Q: What does vdW-DF3-opt1 give for AlIn3Sb3As (space group Pmm2)?
A: The E_f is -0.1 eV/atom.

Task: estimate the mBEEF result for PbSi2CGe2 (space group P3m1).
Answer: E_f 0.4 eV/atom

Task: estimate the MS-B86bl result for Ga2InAsP2 (space group I-4m2).
Answer: E_f -0.3 eV/atom

Task: estimate the PBEsol result for GeSnO4 (space group Cc).
Answer: E_f -1.5 eV/atom

Q: What does PET-OMAD-S (machine-learned potential) give for CaAg2In (space group Fm-3m)?
A: The E_f is -0.3 eV/atom.

Q: What does MACE-MPA-0 (machine-learned potential) give for CdBeGe2P4 (space group I-4)?
A: The E_f is -0.1 eV/atom.

Q: What does AM05 give for beta1-Ni3Si?
A: The E_f is -0.6 eV/atom.
In experiments on Ni3Si (Pm-3m), the formation enthalpy is -35.5 kcal/mol, or -0.385 eV/atom (β', cubic).

Q: What does r2SCAN give for Al3AgZr3Si2 (space group P-62m)?
A: The E_f is -0.6 eV/atom.